Simulation summary

lateral F diffusion within the coincidence-lattice interface of Rh(111) on N-terminated TiN(111), matched at 16:13 surface cells, rotated by 13.9°, TiN strained by -0.4% and -0.4% by RPBE (remark: the same calculation in r2SCAN missed its lab check; an idealized interface; metastable, as the host can rebuild around the defect; some host atoms leave their sites in the lowest form) -> energy of the interstitial F above the most stable state of F there 1.88 eV